Calculated properties

* tetragonal Al1 B4 N5 (space group #82), at a pressure of 8 GPa: PET-OMAD-S (machine-learned potential) mean phonon thermal conductivity κ$_{ph}$ at a temperature of 300 K 185.2 W/m-K, phonon thermal conductivity κ$_{ph}$ in the plane normal to c at 300 K 186.6 W/m-K, phonon thermal conductivity along the c-axis at 300 K 182.4 W/m-K, average lattice thermal conductivity of the isotopically pure crystal at 300 K 198.2 W/m-K
* calcite-type gallium orthoborate (space group #167): PET-MAD-S 1.6 (machine-learned potential) mean phonon thermal conductivity κ$_{ph}$ at a temperature of 300 K 15.89 W/m-K, phonon thermal conductivity κ$_{ph}$ in the plane normal to c at 300 K 15.29 W/m-K, phonon thermal conductivity along the c-axis at 300 K 17.09 W/m-K, average lattice thermal conductivity of the isotopically pure crystal at 300 K 16.19 W/m-K